Simulation summary

Q: What does r²SCAN give for ordered Mg$_{0.5}$Cd$_{0.5}$Te in Pmn2$_{1}$?
A: The formation energy is -0.81 eV per atom.